Calculated properties

Within HSE06, the neutral Pt vacancy (next to 5 Ni and 7 Pt) in Pt7Ni5 [P2/m] (24-atom supercell) (remark: doubtful: the cells may be in different spin or electronic states, so their differences needn't come from the stated change) is found to have a density of states within about 0.4 eV of the Fermi level of 0.343 states/eV per atom, a spin polarisation near the Fermi level of -10.80 %, a net spin moment of the cell of 16.07 μB and a largest spin moment on one atom of 1.404 μB.